DFT results

Compound & Space group & System & Functional & Remark & Result \\
\hline
a-InGaZnO₄ model prepared by cooling at 270 K/ps & - & O atom (bonded to 2 In and 1 Ga; 3.37 Å from the defect) at interstitial H (charge +1; as a hydroxyl; nearest metals Ga at 2.4 Å, Ga at 2.6 Å, In at 2.7 Å, In at 2.8 Å and Ga at 2.9 Å) & DFT (r2SCAN) & not checked against measurements; a learned potential made the glass; without the cell's charged background, about 0.2 eV higher per unit of positive charge; with the core hole its sign may differ & initial-state oxygen 1s core-electron binding energy minus its mean value in the film without defects -0.22 eV; initial-state O 1s core-level binding energy shift relative to the same atom in the defect-free structure 0.09 eV \\
rutile polymorph of TiO₂ & - & (110) film clamped to the lattice of IrO2, space group Cmm2, the ideal rutile cell's axes a ≤ b & DFT (LDA) & the same calculation in PBEsol on the r2SCAN+rVV10 structure missed its lab check & optical dielectric constant ε_opt (E ∥ a) 7.42; ε∞ along b 7.42; ε∞ along c 7.44 \\
fluorinated anatase TiO₂(101), with 10.3 F per nm² & - & reaction Ti(acac)2* + 2 F* → Ti vacancy + TiF2(acac)2(g) at a top Ti atom (originally bonded to 4 O and 2 F), cell area 1.16 nm² & r²SCAN+rVV10 & not checked against measurements; crowded by its periodic images & desorption energy (E_des) of the etch product 3.46 eV \\
titanium disilicide & Fddd & interstitial B (Bᵢ) diffusion, with a the shortest axis and c the longest, at the highest saddle for diffusion within the (001) plane, B next to 3 Si and 1 Ti, host Si displaced off the lattice sites & DFT (r2SCAN) & rough, from a coarse k-mesh & relaxation volume ΔV_rel 8.8 Å^3 \\
amorphous In-Zn oxide (In:Zn = 1:2) & - & O atom (bonded to 2 In and 2 Zn; 3.39 Å from the defect) at interstitial H (charge -1; as H on metal; nearest metals In at 1.9 Å, In at 1.9 Å, In at 3.1 Å, Zn at 3.1 Å and Zn at 3.2 Å) & LAK on r²SCAN geometries & such values missed their lab check; a learned potential made the glass; usually not the lowest form at this charge & ¹⁷O quadrupole coupling constant (C_Q) 1.87 MHz \\
SiO₂(101) (α-cristobalite, 4.9 F nm⁻²) & - & O atom (bonded to O and Si of the surface) of adsorbed atomic O, adsorbed at an areal density of 0.61/nm² & r²SCAN+rVV10 & a bond of the surface opens & O–O bond distance to the substrate surface 1.49 Å; O–Si(surf) bond length 1.65 Å; height h above the top non-H atom of the adsorbate-free slab -1.1 Å \\
aqueous-phase ligand substitution step [TiF(OH)(H₂O)₄]²⁺ + HF ⇄ [TiF₂(H₂O)₄]²⁺ + H₂O & - & - & PBE0-D3(BJ)/SMD//B3LYP-D4 with no outer waters & not checked against measurements, and ωB97M-V/SMD's mean absolute error on binding constants is 8.1 log units & base-10 logarithm of the equilibrium constant at 25 °C 1.7 \\
aluminium nitride & P6₃mc & (112̄0) prismatic stacking fault, R = 1/2[11̄01] & DFT (r2SCAN) & not checked against measurements & fault energy per unit area 1136 mJ/m² \\
gaseous NiBr2⁺ & - & doublet, rearranged, cation of: nickel dibromide & PBE0-D3(BJ)//ωB97X-D3(BJ) & a ground state's spin is unsure & change in electronic energy from doublet to quartet 0.00 eV \\
gas-phase electron–NCO collision process yielding the CO⁺ fragment ion, a neutral N atom and 2 free electrons & - & parent molecule: the neutral radical of the isocyanato ligand & ωB97M-V//ωB97X-D3(BJ) & not checked against measurements; unsure, as CCSD(T) disagrees & thermochemical onset at 0 K 16.72 eV \\
bare wurtzite ZnO(10-10) & - & ordered monolayer of the thiol C8H18S (R-SH → RS* + H*, R = octyl, H* on a surface anion) & r²SCAN+rVV10 on rev-vdW-DF2 geometries & not checked against measurements; a small difference, which magnifies errors & differential reaction energy per molecule from 2.98 to 3.98 molecules/nm² (negative = favorable) -2.3 eV; differential reaction energy per molecule from 3.98 to 4.47 molecules/nm² (negative = favorable) -1.8 eV \\
gaseous AlFBr2 & - & - & RPBE//r²SCAN+rVV10 & only r2SCAN+rVV10 has a lab check's verdict & dimerization energy per dimer, negative if bound -1.34 eV \\
one Ar atom on free-standing graphene with a divacancy whose 4 rim atoms are replaced by N & - & at the transition state for passing through & r²SCAN+rVV10 & - & largest harmonic wavenumber from the guest-only partial Hessian (sheet frozen) 410 cm-1; frozen-sheet ν̃_harm of the 2nd highest guest mode 281 cm-1; imaginary frequency along the path in the rigid-sheet approximation 162 cm-1 \\
one Ar atom on free-standing monolayer h-BN with a ten-atom hole (two fused rings) whose 8 rim atoms each carry one H & - & the relaxed defect's two sides differ, and one is called the upper, at the transition state for passing through & r²SCAN+rVV10 & within the noise & real wavenumber along the path with the sheet held still 47 cm-1 \\
fluorinated In₂O₃(111) surface of the bixbyite phase at a F coverage of 3.4 nm⁻² & - & ligand transfer F* + Si(CH3)3(NMe2) → NMe2* + SiF(CH3)3, which hands NMe2 to a top In atom (originally bonded to 3 O and 3 F), cell area 1.78 nm² & r²SCAN+rVV10 & - & change in zero-point energy from the adsorbed state to the transition state -0.01 eV; zero-point correction to the apparent activation barrier, measured from the separated reactants -0.02 eV; ZPE correction to E_ads before reaction 0 eV \\
a-In-Ga-O (cation ratio In:Ga = 1:2) & - & O atom (bonded to 2 In and 1 Ga; to 2 In and 2 Ga without the defect; 2.25 Å from the defect) at an O vacancy (charge 0; the missing O was bonded to 1 In and 2 Ga; nearest metals Ga at 1.6 Å, Ga at 1.8 Å, In at 2.2 Å, Ga at 3.2 Å and Ga at 3.5 Å) & DFT (r2SCAN) & not checked against measurements; a learned potential made the glass; with the core hole its sign may differ & initial-state oxygen 1s core-electron binding energy minus its mean value in the film without defects -0.02 eV; initial-state O 1s core-level binding energy shift relative to the same atom in the defect-free structure 0.38 eV \\
NH₂/NH-terminated amorphous Si₃N₄ (4.3 NH₂/nm², 4.3 NH/nm²) & - & HfCl4 adsorbed on a full inhibitor layer of butanoic acid (bound by nPrCOOH + NH2* → C4H7O2* + NH3; 4.3 per nm²), less one molecule per cell,, supercell area of 1.16 nm² & transition-state theory on optB88-vdW//r²SCAN+rVV10 & not checked against measurements; one patch of a glass that a learned potential made; the slab has a lower form; with estimated vibrations & activation energy for molecular desorption from the Arrhenius equation at 250 °C 1.49 eV; log10 of the rate constant for non-dissociative desorption in s⁻¹ at 150 °C 0.0; log10 of the rate constant for non-dissociative desorption in s⁻¹ at 250 °C 3.4; log10 of the rate constant for non-dissociative desorption in s⁻¹ at 350 °C 5.7 \\
the gas-phase dissociation HfMe4 → HfMe3 + CH3 & - & - & r²SCAN-D4//ωB97X-D3(BJ) & not checked against measurements & bond strength (BDE, 0 K) 3.31 eV \\
surface-bound Al(CH₃CH(CH₂)CH₃)Cl₂ on Al₃Sc (111), Al/Sc-terminated & - & - & detailed balance with unit sticking on r²SCAN+rVV10//rev-vdW-DF2 & the same calculation in rev-vdW-DF2 missed its lab check on binding energies & base-10 logarithm of the desorption rate constant in s⁻¹ at 200 °C -2.6; base-10 logarithm of the desorption rate constant in s⁻¹ at 300 °C 0.9; base-10 logarithm of the desorption rate constant in s⁻¹ at 400 °C 3.4 \\
amorphous In-Ga-Zn oxide (In:Ga:Zn = 1:3:6) & - & O atom (neighbours Zn at 1.85 Å (which has 3 O), Zn at 1.90 Å (4 O), Zn at 1.94 Å (4 O); 2.81 Å from the defect) at an O vacancy (charge 0; the missing O was bonded to 1 In, 1 Ga and 1 Zn; nearest metals Ga at 1.7 Å, In at 1.8 Å, Zn at 2.5 Å, Zn at 3.3 Å and Zn at 3.5 Å), 1 eV broadening, energy scale calibrated to ZnO's measured peak & LAK with a full core hole on r²SCAN geometries & such values missed their lab check; a learned potential made the glass & O K-edge absorption threshold (taken at a cross-section of 0.25 Mb) 531.08 eV; O K-edge XAS centroid (528–548 eV) 538.31 eV; photon energy of the 1st of 3 absorption maxima at the oxygen K edge 533.4 eV; O K-edge photoabsorption peak location (no. 2 of 3) 542.6 eV; O K-edge photoabsorption peak location (no. 3 of 3) 546.3 eV \\
gas-phase reaction between TiCl₄ and SiCl₂ yielding the insertion product Ti(SiCl₃)Cl₃ & - & - & ωB97M-V//ωB97X-D3(BJ) & this method missed its lab check on transition metals' reaction enthalpies & enthalpy change of the reaction at 298 K -78.6 kJ/mol; Gibbs free energy of reaction at 100 °C and 1 bar -16.3 kJ/mol; Gibbs free energy of reaction at 200 °C and 1 bar 2.0 kJ/mol; Gibbs free energy of reaction at 300 °C and 1 bar 20.4 kJ/mol; Gibbs free energy of reaction at 400 °C and 1 bar 39.0 kJ/mol \\
amorphous In-Ga-Zn-O (In:Ga:Zn = 2:1:2) & - & Zn atom (bonded to 3 O and 1 H; to 4 O without the defect; 1.73 Å from the defect) at an O vacancy holding two H (charge +2; as one H on metal and a hydroxyl; the missing O was bonded to 1 In, 1 Ga and 2 Zn; nearest metals Zn at 1.8 Å, Zn at 2.0 Å, Ga at 2.2 Å, In at 2.9 Å and Zn at 3.3 Å) & DFT (r2SCAN) & such values missed their lab check; a learned potential made the glass & ⁶⁷Zn quadrupole coupling C_Q (eQV_zz/h) 10.6 MHz; quadrupolar asymmetry parameter ηQ 0.66 \\
clean (2 × 1) Si(001) surface & - & band of the Si-Si stretch of Si bonded to three Cl and Si (mixed with the symmetric Si-Cl stretch of Cl bonded to Si; one mode per cell) at the reacting site after the step SiHCl3(g) → SiCl3* + H* (at the two atoms of one dimer (bare Si and bare Si)), simulation cell of 2.4 nm² & rev-vdW-DF2 & the product may have lower forms & band position (harmonic approximation) 522 cm-1 \\
amorphous In-Ga-Zn-O (In:Ga:Zn = 2:1:3) & - & Ga atom (neighbours O at 1.82, 1.83 and 1.91 Å; nearest metal Ga at 2.81 Å; 2.03 Å from the defect) with the most spin in its sphere at an O vacancy (charge +1; the missing O was bonded to 1 In, 1 Ga and 1 Zn; nearest metals Ga at 2.0 Å, Zn at 2.2 Å, In at 2.3 Å, In at 2.9 Å and Zn at 3.2 Å) & DFT (r2SCAN) & not checked against measurements; a learned potential made the glass; this method's Ga and In couplings were 30 to 70% too small in two measured radicals; the isotropic part lacks core polarization; this form is never the stable one in HSE06 & ⁶⁹Ga isotropic HFC constant 1564 MHz; ⁶⁹Ga principal HFCC (smallest in magnitude) 1500 MHz; intermediate-magnitude principal value of the ⁶⁹Ga hyperfine tensor 1503 MHz; principal ⁶⁹Ga hyperfine coupling constant of largest magnitude 1689 MHz \\